{"compound": "Sc-Mn compound Sc₅Mn", "space_group": "C2/m", "method": "r²SCAN", "antiferromagnetic transition temperature [K]": 504, "mean-field ordering temperature [K]": 684, "Curie–Weiss temperature [K]": 215, "magnon bandwidth [meV]": 203, "largest spin-wave velocity [km s⁻¹]": 60, "lowest magnon propagation speed [km s⁻¹]": 33}
{"compound": "strontium cadmium indium chloride SrCdInCl₅", "space_group": "C2/c", "method": "r²SCAN+rVV10", "atomic volume [Å³ per atom]": 32}
{"compound": "CrMn5Ru2", "space_group": "C2", "method": "r²SCAN", "Cr 3d electron count per atom (filled states)": 5.0, "centre of gravity of the occupied Cr 3d states with respect to the Fermi energy [eV]": -2.35, "Mn 3d electron count per atom (filled states)": 5.6, "centre of gravity of the occupied Mn 3d states with respect to the Fermi energy [eV]": -3.13, "Ru 4d electron count per atom (filled states)": 7.6, "centre of gravity of the occupied Ru 4d states with respect to the Fermi energy [eV]": -2.39}
{"compound": "C₁₂H₁₆N₆Zn", "space_group": "Fddd", "method": "r²SCAN+rVV10", "Zn 3d electron count per atom (filled states)": 9.9, "Zn 3d-band center vs. VBM (occupied states) [eV]": -5.14, "C 2p electron count per atom (filled states)": 2.7, "C 2p-band center vs. VBM (occupied states) [eV]": -5.31, "N 2p electron count per atom (filled states)": 4.0, "N 2p-band center vs. VBM (occupied states) [eV]": -4.27}